Formula; Space group; System; Theory; Result
Cd3F2Br2Cl2; Fmmm; +1% uniaxial strain along [001], other dimensions held; LDA; "energy relative to the unstrained cell 0.515 meV/atom; uniaxial stress, positive in tension 0.609 GPa"
W2MoO9; P-3m1; +1.5% biaxial strain in the (0001) plane; PBEsol; "energy relative to the unstrained cell 5.426 meV/atom; mean in-plane stress, positive in tension 4.351 GPa"
Y6ScInN8; C2/m; +3% uniaxial strain along [100]; SevenNet-0 (machine-learned potential); "energy relative to the unstrained cell 9.420 meV/atom; uniaxial stress, positive in tension 7.222 GPa"
TaNbW2Mo2; Amm2; +1.6% biaxial strain in the (100) plane, other dimensions held; MACE-MPA-0 (machine-learned potential); "energy relative to the unstrained cell 17.84 meV/atom; mean in-plane stress, positive in tension 10.26 GPa"